Crystal, Symmetry, Case, Theory, Result
bixbyite In2O3, #206, "Vac_In, charge 0, spin 1/2, on the In site with 6 O at a mean 2.19 Å, about C2 symmetry", PBEsol on HSE06 geometries, total spin population on the In atoms 0.00 electrons; total spin population on the O atoms 1.00 electrons
ZB InP, -, "Vac_In, charge -2, spin 1/2, about C3v symmetry", PBEsol on HSE06 geometries, total spin population on the In atoms 0.07 electrons; total spin population on the P atoms 0.93 electrons
Si-I, -, "In_Si-Vac_Si pair, charge -2, spin 1/2, about C2h symmetry", PBEsol on HSE06 geometries, total spin population on the In atoms 0.01 electrons; total spin population on the Si atoms 0.99 electrons